Computed values

Formula; Symmetry; Theory; Electronic DOS in a window of about ±0.4 eV centered on the Fermi energy [states/eV per atom]; Spin polarisation near the Fermi level [%]; max. atomic spin moment ms [μB]
AlCo2Si; Immm; AM05; 0.530; 8.05; 0.552